DFT results

- reaction Ti(CH3CH(CH3)O)4(g) + 2 SiH3CH3(g) → TiSi2(s) + 4 CH3C(CH3)O(g) + 2/3 CH3CCH(g) + 20/3 H2(g): ωB97M-V with measured sublimation enthalpies and rev-vdW-DF2's formation energy of the solid (remark: this method missed its lab check) heat of reaction at 298 K (ΔH) 6.61 eV
- reaction Ru(acac)2(CO)2(g) → Ru(s) + 5/2 C2H4(g) + 6 CO(g) + CH4(g), acac: acetylacetonate: ωB97M(2) with measured sublimation enthalpies (remark: the same calculation in ωB97M-V missed its lab check) heat of reaction at 298 K (ΔH) 5.48 eV
- reaction 1/2 [RhCl3]2(g) + 3/2 H2(g) → Rh(s) + 3 HCl(g): ωB97M-V with measured sublimation enthalpies (remark: this method missed its lab check) heat of reaction at 298 K (ΔH) -2.60 eV
- reaction 1/4 [CuCl]4(g) + 1/2 H2(g) → Cu(s) + HCl(g): ωB97M(2) with measured sublimation enthalpies (remark: the same calculation in ωB97M-V missed its lab check) heat of reaction at 298 K (ΔH) 0.22 eV
- reaction MoF5(g) + 5/2 chd(g) → Mo(s) + 5/2 C6H6(g) + 5 HF(g), chd: 1,3-cyclohexadiene: CCSD(T) with measured sublimation enthalpies heat of reaction at 298 K (ΔH) -1.66 eV
- the reaction Ir(acac)(CO)2(g) → Ir(s) + 2 CH2CO(g) + 1/2 C2H2(g) + 2 CO(g) + H2(g), acac: acetylacetonate: CCSD(T) with measured sublimation enthalpies heat of reaction at 298 K (ΔH) 4.96 eV
- reaction 3 RhF6(g) + 17/2 SiH4(g) → Rh3Si4(s) + 9/2 SiF4(g) + 17 H2(g): ωB97M(2) with measured sublimation enthalpies and rev-vdW-DF2's formation energy of the solid (remark: the same calculation in ωB97M-V missed its lab check) heat of reaction at 298 K (ΔH) -58.83 eV
- reaction WCl5(g) + 9/2 SiH4(g) → WSi2(s) + 5/2 SiCl2(g) + 9 H2(g): ωB97M(2) with measured sublimation enthalpies and rev-vdW-DF2's formation energy of the solid (remark: the same calculation in ωB97M-V missed its lab check) heat of reaction at 298 K (ΔH) -1.16 eV